With r²SCAN+rVV10, we obtain for HgSi8S (No. 160) an energy of formation of -0.06 eV per atom.